Computed values

According to PET-OMat-S (machine-learned potential), a neutral C interstitial in fcc Au (27-atom cell, from the pure elements) has a defect formation enthalpy ΔH$_f$ of 4.0 eV.

At the PET-OMat-S (machine-learned potential) level, a neutral Ga self-interstitial in AuGaTe$_2$ (P3m1) (36-atom cell, from the pure elements) shows a defect formation enthalpy ΔH$_f$ of 0.1 eV.

According to PBEsol, a neutral H interstitial in O$_6$SnTi$_2$ (C2) (36-atom cell, from the pure elements) has a defect formation enthalpy ΔH$_f$ of 0.4 eV.

At the SevenNet-l3i5 (machine-learned potential) level, a neutral vacancy on the Ge sublattice (site 4 of 6) in Ge$_6$SiSn$_5$ (P3m1) (36-atom cell, from the pure elements) shows a defect formation enthalpy ΔH$_f$ of 0.8 eV.

According to MS2, a neutral C-on-Si antisite (site 3 of 4) in TaSi4C5 (P3m1) (40-atom cell, from the pure elements) (remark: doubtful: it includes the strain energy of another functional's geometry) has a defect formation enthalpy ΔH$_f$ of 4.1 eV.

At the PBEsol level, a neutral vacancy on the Ga sublattice (site 3 of 3) in AlGa$_3$In$_4$N$_8$ (Cm) (32-atom cell, from the pure elements) shows a defect formation enthalpy ΔH$_f$ of 7.5 eV.

At the PBEsol level, a neutral Co-on-Si antisite defect (next to 3 Co and 1 Ni) in CoNiSi$_3$V (R3m) (24-atom cell, from the pure elements) shows a defect formation enthalpy ΔH$_f$ of 2.1 eV.

According to PBE, a neutral vacancy on the N sublattice in NZr (I4/mmm) (under -3% of biaxial strain in the (001) plane, 32-atom cell, Zr-rich) has a defect formation enthalpy ΔH$_f$ of -0.4 eV.

According to PET-OMAD-S (machine-learned potential), a neutral Zn-on-As antisite (8-fold site) in KZn4As3 (P4/mmm) (32-atom cell, from the pure elements) has a defect formation enthalpy ΔH$_f$ of 1.1 eV.

At the SevenNet-l3i5 (machine-learned potential) level, a neutral Si vacancy (next to 2 Ni, 2 Ru and 6 Si) in RuNi3Si8 (Cmmm) (24-atom cell, from the pure elements) (remark: doubtful: it relaxed to a cell whose proportions differ from the given one's by over 8%) shows a defect formation enthalpy ΔH$_f$ of 1.1 eV.

According to PBEsol, a neutral P-on-Y antisite defect (site 3 of 3) in InP$_6$Sc$_2$Y$_3$ (P3m1) (48-atom cell, from the pure elements) has a defect formation enthalpy ΔH$_f$ of 4.5 eV.

At the PET-MAD-S 1.6 (machine-learned potential) level, a neutral vacancy on the Mo sublattice in a sheet of MoS$_4$W (36-atom cell, from the pure elements) shows a defect formation enthalpy ΔH$_f$ of 5.9 eV.